DFT results

triclinic SrMnO2(SO4) (P-1) by r²SCAN+U → V/N 12.3 Å3/atom
monoclinic V2Se9 (C2/c) by r²SCAN+rVV10 → density 4.98 g/cm3, decomposition energy (negative if stable) -5 meV atom⁻¹, atomization energy per atom 3.58 eV per atom
HfMnZn2 (P3m1) by r2SCAN (remark: the magnetic order is undecided) → magnetization M 0.14 Bohr magnetons per atom
Mn5PdPt4 (P4/m), (210) surface by r2SCAN → electron work function 4.26 eV
tetragonal AcFe4Al8 (I4/mmm) by r2SCAN → magnetization M 0.00 Bohr magnetons per atom
triclinic Sr2Sc2Se5 (P-1) by r2SCAN → density 4.59 g/cm3, atomization energy per atom 4.80 eV per atom
Co2NiPt (P4/mmm) by r2SCAN → rigidity modulus 95 GPa, E 250 GPa
monoclinic LaMg2ScO5 (P21/c) by r2SCAN → magnetization M 0.00 Bohr magnetons per atom
monoclinic La2SiN2S2 (C2/c) by r²SCAN+rVV10 → calculated bandgap 2.73 eV
tetragonal GaAlI4 (I41/a) by HSE06 → calculated bandgap 3.00 eV
monoclinic BeB10CAs2 (Cm) by derived from diffusion Monte Carlo on cohesion (with LDA's fixed nodes) and from the RPA on formation and cohesion (on r²SCAN's orbitals) → cohesive-energy deficit in the random-phase approximation (RPA) 0.38 eV per atom
monoclinic Bi4TeS5 (C2/m) by r²SCAN+rVV10 → formation energy per atom -0.29 eV per atom